HSE predicts that Cu2InBTe2Se2 (P1, triclinic) has a theoretical density of 5.927 g/cc, a mean distance to the closest neighbouring atom of 2.299 angstrom, an a of 5.751 angstrom, a b-axis lattice constant of 5.763 angstrom, a cell length c of 6.887 angstrom and a nearest-neighbor distance averaged over Se atoms of 2.083 angstrom.

GGA-PBEsol gives Mg6AuGa (I4/mmm, tetragonal) a DOS within ~0.2 eV of E_F of 0.335 states/eV per atom.

HSE predicts that B6P2AsSb3 (P3m1, trigonal) (-0.8% biaxial strain in the (10-10) plane) has a mean atomic volume of 14.8 Å^3/atom.

r²SCAN predicts that Pb3Si4 (R-3m) has a heat of formation of 0.37 eV atom⁻¹.

PET-OMAD-S (machine-learned potential) gives In2SnI4 (C2/m, monoclinic) (at 1.5 GPa) a mean atomic volume of 34.0 Å^3/atom.

r²SCAN predicts that AlB3N3Sb (R3m, rhombohedral) has a DOS within ~0.2 eV of E_F of 0.144 states/eV per atom.

BEEF-vdW gives Lu2Sc3AgSe8 (R3m, rhombohedral) a mean atomic volume of 27.3 Å^3/atom.

r²SCAN+rVV10 predicts that Bi4As2S3 (P-3m1, trigonal) has an electron effective mass m* of 0.13 m_0.

vdW-DF-cx predicts that ScPt2Ga (I4/mmm, tetragonal) has a calculated band gap of 0.00 eV.

r²SCAN gives ZrSnO4 (I4_1/amd, tetragonal) (remark: without LO-TO splitting) a highest optical phonon frequency at Γ of 852 1/cm.

DFT-LDA gives SiCl4 (I-42m, tetragonal) (remark: without LO-TO splitting) a highest optical phonon frequency at Γ of 589 1/cm.

HSE predicts that VPt (P4/mmm, tetragonal) has a DOS within ~0.2 eV of E_F of 0.419 states/eV per atom and an average band velocity magnitude at E_F of 7.032 10⁵ m/s.

r²SCAN+D3(BJ) predicts that CoRhO4 (P2/m, monoclinic) has a net magnetic moment μ of 0.30 μB/atom.

DFT-LDA gives YTeCl (P4/nmm, tetragonal) a directionally averaged hole effective mass (harmonic mean) of 0.336 m_0.

r²SCAN predicts that LaLuCu2O2Se2 (P4mm, tetragonal) (+1% biaxial strain in the (100) plane) has a cell length c of 8.861 angstrom, a theoretical density of 7.614 g/cc, a mean distance to the closest neighbouring atom of 2.373 angstrom, a shortest Lu–X distance (X in the first shell) of 2.200 angstrom, a maximum first-shell bond length around lutetium of 2.221 angstrom and an out-of-plane strain normal to (100) of -0.591 %.

r²SCAN predicts that SiN2 (Pa-3, cubic) (+1% uniaxial strain along [111]) has a lowest zone-center optical phonon frequency (negative if imaginary) of 415.8 1/cm, an average high-frequency dielectric constant of 5.229, a directionally averaged long-wavelength refractive index of 2.287 and a birefringence n_∥ − n_⊥ relative to the optic axis of 0.014.

HSE gives Li2NaInCl6 (R3) (-2.4% biaxial strain in the (10-10) plane) a calculated minimum direct energy gap of 5.151 eV, a strain energy per atom of 3.728 meV/atom and a mean in-plane normal stress in the tension-positive convention of -1.139 GPa.

HSE predicts that CaPb2SnTe4 (P2/m, monoclinic) (-1.2% uniaxial strain along [001]) has an a of 7.952 angstrom, a b-axis lattice constant of 4.568 angstrom, a cell length c of 7.818 angstrom, a theoretical density of 6.721 g/cc, a mean distance to the closest neighbouring atom of 3.202 angstrom and a shortest Pb–X distance (X in the first shell) of 3.254 angstrom.

r²SCAN gives TaAgPtZn (I-4m2, tetragonal) (on the lattice of TaRhPtZn) a DOS within ~0.2 eV of E_F of 0.310 states/eV per atom and an average band velocity magnitude at E_F of 3.082 10⁵ m/s.

HSE predicts that BaSr3Ca4Sn4 (Pm, monoclinic) has an average bond length from Ba to its 16 closest atoms of 4.043 angstrom and an average bond length from Sr to its 16 closest atoms of 4.020 angstrom.

PBEsol+SOC predicts that K2H2S (C2/c, monoclinic) has a lowest zone-center optical phonon frequency (negative if imaginary) of -109.3 1/cm.

B3LYP predicts that InGa5As6 (P3m1, trigonal) (on the lattice of InGa5P6) has a calculated minimum direct energy gap of 1.694 eV.

HSE predicts that NiNb2O6 (C2/m, monoclinic) has an average distance from the Ni site to its 2 nearest neighbors of 1.979 angstrom.

LAK predicts that Ba2ScFeO6 (Fm-3m, cubic) (remark: not the ground state; doubtful) has a directionally averaged hole effective mass (harmonic mean) of 1.364 m_0.